Simulation summary

We ran HISS on C on O's site with added H near the interface of amorphous SiO2 on amorphous InGaZnO4 (1.2 Å into the amorphous SiO2 from interface 1) (remark: one site in one model; its depth differs with its charge; not checked against measurements) and found that its binding energy (positive if bound) relative to a free H atom (charge +1 before and after) is 4.62 eV.

When B at the Si site with added H near the SiO$_2$/Si(001) interface, interface structure 3 (in the silicon, 3.5 Å away from interface 1) is calculated with r²SCAN (remark: one site in one model; not checked against measurements), the binding energy (positive if bound) relative to a free H atom (charge -1 before and after) is 1.98 eV, the binding energy (positive if bound) relative to a free H atom (Fermi level at the VBM of Si) is 2.67 eV, the binding energy (positive if bound) relative to a free H atom (Fermi level at mid-gap of Si) is 2.29 eV and the binding energy (positive if bound) relative to a free H atom (Fermi level at the CBM of Si) is 1.98 eV.